Formula & Space group & Functional & Result \\
\hline
monoclinic RhRuS$_{4}$ & P2$_{1}$/c & DFT (r2SCAN) & electron occupation of the 4d subshell per rhodium atom 8.0; rhodium 4d band centre (filled states only, Fermi level at zero) -3.78 eV; electron occupation of the 4d subshell per ruthenium atom 7.1; ruthenium 4d band centre (filled states only, Fermi level at zero) -3.51 eV; electron occupation of the 3p subshell per sulfur atom 4.2; sulfur 3p band centre (filled states only, Fermi level at zero) -5.94 eV \\
monoclinic Tl$_{3}$U$_{2}$NpSe$_{6}$ & C2/m & r²SCAN+rVV10 & electron occupation of the 6d subshell per neptunium atom 1.9; electron occupation of the 5f subshell per neptunium atom 4.2; centre of gravity of the occupied Np 5f states with respect to the top of the valence band -1.14 eV; electron occupation of the 4p subshell per selenium atom 4.5; centre of gravity of the occupied Se 4p states with respect to the top of the valence band -3.50 eV \\
monoclinic FeHC$_{5}$O$_{4}$ & C2/m & DFT (r2SCAN) & electron occupation of the 3d subshell per iron atom 6.1; iron 3d band centre (filled states only, Fermi level at zero) -3.58 eV; electron occupation of the 1s subshell per hydrogen atom 0.6; hydrogen 1s band centre (filled states only, Fermi level at zero) -7.47 eV; electron occupation of the 2p subshell per carbon atom 2.2; carbon 2p band centre (filled states only, Fermi level at zero) -7.06 eV \\
orthorhombic YCoGa & Pnma & DFT (r2SCAN) & electron occupation of the 4p subshell per gallium atom 2.5; gallium 4p band centre (filled states only, Fermi level at zero) -2.34 eV \\
Zn2Y (BaZnFe$_{6}$O$_{11}$) & - & r²SCAN+U & electron occupation of the 5p subshell per barium atom 5.9; centre of gravity of the occupied Ba 5p states with respect to the top of the valence band -11.46 eV; electron occupation of the 3d subshell per zinc atom 9.9; centre of gravity of the occupied Zn 3d states with respect to the top of the valence band -4.69 eV; electron occupation of the 3d subshell per iron atom 5.7; centre of gravity of the occupied Fe 3d states with respect to the top of the valence band -5.86 eV \\
trigonal CsRbHfF$_{6}$ & P$\bar{3}$1c & DFT (r2SCAN) & electron occupation of the 5p subshell per cesium atom 6.0; centre of gravity of the occupied Cs 5p states with respect to the top of the valence band -3.93 eV; electron occupation of the 4p subshell per rubidium atom 6.0; centre of gravity of the occupied Rb 4p states with respect to the top of the valence band -6.42 eV; electron occupation of the 5d subshell per hafnium atom 1.5; centre of gravity of the occupied Hf 5d states with respect to the top of the valence band -1.76 eV \\
rhombohedral YFeF$_{6}$ & R$\bar{3}$ & r²SCAN+U & electron occupation of the 4d subshell per yttrium atom 0.9; centre of gravity of the occupied Y 4d states with respect to the top of the valence band -2.28 eV; electron occupation of the 3d subshell per iron atom 5.5; centre of gravity of the occupied Fe 3d states with respect to the top of the valence band -4.73 eV; electron occupation of the 2p subshell per fluorine atom 5.6; centre of gravity of the occupied F 2p states with respect to the top of the valence band -1.74 eV \\
orthorhombic V$_{12}$Zn$_{3}$Si & Pmmm & DFT (r2SCAN) & electron occupation of the 3d subshell per vanadium atom 4.1; vanadium 3d band centre (filled states only, Fermi level at zero) -1.53 eV; electron occupation of the 3d subshell per zinc atom 9.9; zinc 3d band centre (filled states only, Fermi level at zero) -7.33 eV; electron occupation of the 3p subshell per silicon atom 3.2; silicon 3p band centre (filled states only, Fermi level at zero) -3.68 eV \\
orthorhombic Fe$_{5}$Ga$_{3}$Si$_{2}$ & Cmcm & DFT (r2SCAN) & electron occupation of the 3d subshell per iron atom 6.8; iron 3d band centre (filled states only, Fermi level at zero) -2.77 eV; electron occupation of the 4s subshell per gallium atom 1.1; gallium 4s band centre (filled states only, Fermi level at zero) -7.02 eV; electron occupation of the 4p subshell per gallium atom 2.3; gallium 4p band centre (filled states only, Fermi level at zero) -4.09 eV \\
rhombohedral Na$_{3}$LiNp$_{3}$Se$_{8}$ & R$\bar{3}$m & r²SCAN+rVV10 & electron occupation of the 6d subshell per neptunium atom 2.3; electron occupation of the 5f subshell per neptunium atom 3.9; centre of gravity of the occupied Np 5f states with respect to the top of the valence band -1.00 eV; electron occupation of the 4p subshell per selenium atom 4.6; centre of gravity of the occupied Se 4p states with respect to the top of the valence band -1.97 eV \\
orthorhombic AgAu$_{2}$Sn$_{2}$ & Immm & DFT (r2SCAN) & electron occupation of the 4d subshell per silver atom 9.8; silver 4d band centre (filled states only, Fermi level at zero) -4.91 eV; electron occupation of the 5d subshell per gold atom 9.6; gold 5d band centre (filled states only, Fermi level at zero) -4.89 eV; electron occupation of the 5s subshell per tin atom 1.7; tin 5s band centre (filled states only, Fermi level at zero) -7.08 eV \\
Nb3Sb(PO4)6 & Pc & DFT (r2SCAN) & electron occupation of the 3p subshell per phosphorus atom 1.0; centre of gravity of the occupied P 3p states with respect to the top of the valence band -6.45 eV; electron occupation of the 2p subshell per oxygen atom 5.0; centre of gravity of the occupied O 2p states with respect to the top of the valence band -4.25 eV \\